BaS₆Ta₂ (space group No. 12), -1% (100) biaxial strain / HSE06 hybrid DFT / theoretical Eg (direct) 2.179 eV / harmonic mean of the directional hole effective masses 0.575 m_0 / energy difference ΔE with respect to the unstrained lattice 1.578 meV per atom / average of the two in-plane principal stresses (tension taken as positive) -0.870 GPa
Fe3AlInSi3 (space group P-1), +1% biaxial strain in the (001) plane / GW (G0W0 from HSE06) (remark: doubtful) / theoretical Eg (direct) 1.146 eV
AlLu₂NbO₇ (space group No. 8), +0.8% (001) biaxial strain / HSE06@PBE / theoretical Eg (direct) 6.301 eV
InScSnTe₄, nanosheet / HSEsol / theoretical Eg (direct) 1.132 eV
In2Al2BP5 (space group Cm) / HSE06 hybrid DFT / theoretical Eg (direct) 1.546 eV
Ca₂P₄SiSn (space group No. 82), keeping the Cd₂SnSiP₄ lattice / SOGGA11 / theoretical Eg (direct) 1.624 eV
InGa6As7 (space group R3m), -1.6% biaxial strain in the (0001) plane / GW (G0W0 from r²SCAN) / theoretical Eg (direct) 1.182 eV
IrGe (space group P21/c), on the lattice of IrSi / HSE06 hybrid DFT (remark: doubtful) / theoretical Eg (direct) 1.071 eV
Ag2CdSnTeS2Se (space group Cm), +2.4% uniaxial strain along [010], other dimensions held / r2SCAN meta-GGA / theoretical Eg (direct) 0.208 eV
Mg4ZnS4Se (space group R3m) / r²SCAN+rVV10 / theoretical Eg (direct) 2.789 eV
C4H6N4O3S2 (space group P-1), at 1 GPa / HISS / theoretical Eg (direct) 5.009 eV
AsAu₃Bi₂H₃La₃ (space group No. 146) / HSE06 hybrid DFT / theoretical Eg (direct) 0.992 eV / harmonic mean of the directional hole effective masses 0.198 m_0
CClN (space group No. 59), at a pressure of 1.5 GPa / HSE06+D3 / theoretical Eg (direct) 7.442 eV / harmonic mean of the directional hole effective masses 3.664 m_0
Br₄Cl₂CsLiTe (space group No. 5) / DD-r²SCANH / theoretical Eg (direct) 4.476 eV
F₆Ge₂Pb (space group No. 12) / DFT (PBEsol) / theoretical Eg (direct) 3.470 eV
C₅H₅Cl₃Ti (space group No. 11), at a pressure of 1.5 GPa / r²SCANh / theoretical Eg (direct) 3.615 eV